Q: What does r²SCAN+rVV10 give for trisulfur dichloride [C2/c, no. 15]?
A: The formation energy per atom is -0.17 eV/atom.

Task: estimate the r²SCAN+rVV10 result for Tl3SrCl5 [Cm, no. 8].
Answer: formation energy per atom -1.74 eV/atom

Task: estimate the r2SCAN meta-GGA result for Li2MoGa4 [I4/mmm, no. 139].
Answer: formation energy per atom -0.23 eV/atom

Task: estimate the r²SCAN+rVV10 result for sodium disilicate [Ccc2, no. 37].
Answer: formation energy per atom -2.74 eV/atom
Experimentally, Na2Si2O5 (phase not stated) has a formation enthalpy of -587.28 kcal/mol (298 K, unstable crystalline form).

Task: estimate the r²SCAN+rVV10 result for Lu3H4Br2 [P-3m1, no. 164].
Answer: formation energy per atom -1.17 eV/atom

Task: estimate the r²SCAN+rVV10 result for KMo3HTe3 [P63/m].
Answer: formation energy per atom -0.44 eV/atom

Q: What does r²SCAN+rVV10 give for BaHSBr [P63mc]?
A: The formation energy per atom is -1.62 eV/atom.

Task: estimate the r2SCAN meta-GGA result for Cs2LiNbS4 [C2, no. 5].
Answer: formation energy per atom -1.48 eV/atom

Task: estimate the r2SCAN meta-GGA result for Zr5Ir3B [P63/mcm, no. 193].
Answer: formation energy per atom -0.74 eV/atom

Q: What does r2SCAN meta-GGA give for CuGaGe2P4 [P-42m, no. 111]?
A: The formation energy per atom is -0.23 eV/atom.

Task: estimate the r²SCAN+rVV10 result for CsY(TeO3)2 [P-3, no. 147].
Answer: formation energy per atom -1.93 eV/atom

Q: What does r2SCAN meta-GGA give for trisodium phosphate [P-43n, no. 218]?
A: The formation energy per atom is -2.33 eV/atom.
In experiments on Na3PO4 (P-421c), the formation enthalpy is -452.4 kcal/mol.